Simulation summary

At the r²SCAN level, SSi₁₂Y₁₆ (P1) (without spin polarization) shows a calculated E_gap of 0.00 eV.
At the HSE06 level, K₂Cu(C₂H₃O₂N₃)₂·4H₂O (P2₁/c) shows a calculated E_gap of 4.25 eV.
According to HSE06, As₅BrHo₆ (C2/m) (remark: 4f levels left out) has a calculated E_gap of 0.00 eV.
According to r²SCANh, Zn8Ge8Te8SO47 (P1) has a calculated E_gap of 2.62 eV.
According to HSE06, Mg7TeBr12 (R-3) has a calculated E_gap of 4.51 eV.
At the r²SCAN level, AlHfZn₂ (P4/mmm) shows a calculated E_gap of 0.00 eV.
At the HSE06 level, Ba₂CoO₅Y (P2₁/c) shows a calculated E_gap of 3.33 eV.
At the HSE06 level, Bi2TeS5 (Pmmn) shows a calculated E_gap of 0.77 eV.
According to HSE06, ordered GeTe₀.₅Se₀.₅ (R-3m) has a calculated E_gap of 0.52 eV.
At the G0W0 with spin-orbit coupling level, Cs2Ag12Te7 (P-3) shows a calculated E_gap of 0.91 eV.
At the HSE06 level, CdClO₃V (Pnma) shows a calculated E_gap of 4.13 eV.
According to r²SCAN+rVV10, PtTe₅ (P-3m1) has a calculated E_gap of 0.00 eV.
According to HSE06, AsCuOTb (P4/nmm) (remark: 4f levels left out) has a calculated E_gap of 0.00 eV.
At the GW (G0W0 from r²SCAN) level, Al₂BiP (I-42d) (start: r²SCAN) shows a calculated E_gap of 1.67 eV.
According to r²SCANh, ordered Ba₀.₈₇₅Sr₀.₁₂₅Cu₂O₂ (I-42m) has a calculated E_gap of 2.40 eV.
According to HSE06, B₂Li₂Se₅ (C2/c) has a calculated E_gap of 2.49 eV.